First-principles data

Task: estimate the r²SCAN result for monoclinic Rb₂CaBr₄ [C2/m].
Answer: V/N 35.6 Å³ per atom

Task: estimate the rVV10 result for HfV2SnS8 [Pm].
Answer: V/N 20.6 Å³ per atom

Task: estimate the r2SCAN+D4 result for Mg2Cd2S3Se [Pmmm].
Answer: V/N 19.6 Å³ per atom

Task: estimate the r²SCAN result for trigonal SrAl₂Ge₂O₈ [P-3].
Answer: V/N 14.6 Å³ per atom